Simulation summary

When Pd on Ga's site in CuAu-I ordered InGaAs2 (P-4m2) (net spin 0 μB at charge +1 and 1 μB at charge 0) is calculated with DD-r2SCAN, the (0/+) CTL above the VBM is 0.10 eV and the (0/+) CTL below the CBM is 0.55 eV.
We ran PBEsol on HSE06 geometries on a Si dangling bond (backed by three Si) with N in place of the Si (charge 0; 1.0 Å into the Si from the interface; nearest its centre are N at 0.0 Å, Si at 1.8 Å and Si at 1.8 Å) in a stack of HfO2 on Si(001) (remark: atoms' shifts narrowly missed their lab check; one small model of the interface) and found that its mean initial-state Si 2p core-level shift (CLS) in binding energy due to the defect for 2 atoms at 3.4 Å from its centre is 0.01 eV, its defect-induced initial-state Si 2p core-level shift for one atom 3.7 Å from the defect center is -0.07 eV, its mean initial-state Si 2p core-level shift (CLS) in binding energy due to the defect for 3 atoms at 3.8 Å from its centre is 0.12 eV, its defect-induced initial-state Si 2p core-level shift for one atom 3.9 Å from the defect center is 0.11 eV, its defect-induced initial-state O 1s core-level shift for one atom 3.9 Å from the defect center is -0.01 eV and its defect-induced initial-state O 1s core-level shift for one atom 4.2 Å from the defect center is -0.06 eV.
We ran LC-ωPBE-D3(BJ)/SMD//B3LYP-D4 on the aqueous cleavage of the Si-C bond of SiF3-C6H5 (a cluster model of a low-k film, as made or after a plasma) by water (3 further explicit waters, in pure water, an alternative to the lowest path found, associative path) (remark: this method missed its lab check) and found that its Gibbs energy of activation at 25 °C taken as the largest increase from the reactants or any preceding minimum is 121.1 kJ/mol.
When the reaction SnH3* + H* → SnH2* + H2(g) (elimination from an adsorbed fragment; the group's H leaves with the other site's H) at two bonded surface atoms (Ge-SnH3 and Ge-H) on otherwise H-covered Si(110) (1.25 nm² cell) is calculated with RPBE//r2SCAN+rVV10 (remark: not checked against measurements; the path's product lies well above the lowest), the reaction energy ΔE with the products at infinite separation is 1.07 eV, the reaction energy with the products still adsorbed is 1.09 eV and the volatile by-product desorption energy is -0.02 eV.
We ran DFT-r2SCAN on an In atom (bonded to 4 O and 1 H; to 6 O without the defect; 2.01 Å from the defect) at an O vacancy with one H 4.4 Å away (charge +1; as H on metal; the missing O was bonded to 1 In and 2 Ga; the metals nearest to the vacant site are Ga at 2.1 Å, Ga at 2.5 Å, In at 2.7 Å, In at 3.1 Å and Ga at 3.2 Å) in amorphous In-Ga oxide (In:Ga = 2:1) (remark: such values missed their lab check, which had only other elements; a learned potential made the glass; the sign means little, as η is near 1) and found that its ¹¹⁵In nuclear quadrupole coupling constant (C_Q) is 268 MHz and its η (EFG) is 0.90.
We ran ωB97X-D3(BJ) on the entrance-channel complex of the gas-phase Hf(OH)$_{2}$Cl$_{2}$ + H$_{2}$O → Hf(OH)$_{3}$Cl + HCl protolysis (total electron spin 0) and found that its Hf–Cl distance (bond broken in the reaction) is 2.41 Å, its Hf-Cl Mayer bond order (bond broken by the reaction) is 0.92, its H–O distance (bond broken in the reaction) is 0.97 Å, its H-O Mayer bond order (bond broken by the reaction) is 0.95, its r_Hf–O (bond formed during the reaction) is 2.36 Å and its Mayer bond order (MBO) of the Hf–O bond created during the reaction is 0.32.
When inward diffusion of Cl at the Al-terminated Al3Ta(110) surface (1.4 Cl atoms/nm², from its most stable site on the surface to that 2.15 to 5 Å deep) is calculated with rev-vdW-DF2 (remark: not checked against measurements; rough, as the saddle is mainly a motion of other atoms; the saddle leads to a state with a displaced host atom), the zero-point vibrational energy (ZPVE) correction to the barrier height is 0.01 eV.
When the recoil ejection of Cl from the surface of single-layer MoS$_{2}$ loaded with 2.9 nm⁻² of added Cl (single recoil event of 3.439 eV, outermost Cl knocked outward at 0° to the surface normal, 1 Cl-Mo bond to the substrate, 1.40 nm² supercell at 0 K) is calculated with r2SCAN molecular dynamics, the Cl restoring force (t = 14 fs) is 2.17 eV/Å, the Cl restoring force (t = 27.08 fs) is 1.78 eV/Å, the Cl restoring force (t = 47.06 fs) is 0.99 eV/Å and the Cl restoring force (t = 71.87 fs) is 0.46 eV/Å.
We ran rev-vdW-DF2//r2SCAN+rVV10 on the reaction RuO4 → RuO3* + O* (dissociative adsorption) on clean (111) surface of Cu (periodic surface cell, 0.88 nm²) (remark: r2SCAN+rVV10 missed its lab check on barriers; a higher saddle may lie on the way; a structure isn't fully relaxed; the saddle covers only a later part of the step; the saddle covers only part of the step) and found that its ΔE‡_rev is 0.14 eV.
When the etch step (*O)3Si(NH2) + HF(g) → (*O)2SiF(NH2) + *OH (HF breaking the Si-O back bond) on low-cristobalite SiO$_{2}$(101) with 4.9 NH$_{2}$ per square nanometre (supercell cross-section 1.63 nm²) is calculated with r2SCAN+rVV10 (remark: the surface is metastable, as it has a lower form), the slab HOMO energy vs. vacuum before the reaction step is -5.93 eV, the vacuum-aligned LUMO level of the starting slab is -0.49 eV and the μ$_{⊥}$(products adsorbed) − μ$_{⊥}$(initial surface) per cell, positive toward the vacuum is -0.05 e Å.
We ran HSE06 + a hydrogenic model with r2SCAN's band mass on the point defect Li$_{\mathrm{i}}$ in Zn$_{4}$SeS$_{3}$ (P$\bar{4}$3m) (alloy with ordered site occupancies) (remark: a lower state may be missing; the host's gap may be too narrow; this method missed its lab check) and found that its (0/+) CTL above the VBM is 3.00 eV and its (0/+) CTL below the CBM is 0.03 eV.
When SiF$_{3}$(CH$_{2}$F) + H$_{2}$O → CH$_{3}$F + SiF$_{3}$(OH) (in water) (1 M undissociated species in pure water, implicit solvent only) is calculated with DLPNO-CCSD(T)/CBS//B3LYP-D4 plus ωB97M-V/SMD solvation (remark: checked against only a few measurements), the free energy of reaction ΔG$_{r}$ (T = 25 °C) is -125.6 kJ/mol.